DFT results

Within PBE+D3, an atomically thin sheet of Zn2PI (two layers, parallel, I over I) is found to have an interlayer binding energy Eb of the two sheets of 0.294 J/m2. Within PET-MAD-S 1.6 (machine-learned potential), Sn3Ge [P-4m2] is found to have a heat of formation of 0.03 eV/atom.